DFT results

r2SCAN gives Al$_2$B$_3$N$_3$P$_2$ (space group #119) a lattice parameter along the a axis of 2.896 Å, a cell parameter along the c axis of 23.51 Å, a mass density of 3.206 g/cc and an avg. NN distance r$_{NN}$ of 1.776 Å.

r2SCAN gives A15 Cr$_3$Ge (-1.5% biaxial strain parallel to (111)) a lattice parameter along the a axis of 4.512 Å, a mass density of 8.272 g/cc, an avg. NN distance r$_{NN}$ of 2.319 Å, a d$_{min}$(Ge–first shell) of 2.507 Å, a distance from Ge to its farthest first-shell neighbor of 2.537 Å and a strain perpendicular to the (111) plane of 1.159 %. In the lab, unstrained Cr3Ge (A15, Pm-3n) shows a = 4.632 Å. In the lab, unstrained Cr3Ge (cubic, Pm-3n) shows a density of 7.28 g/cm³.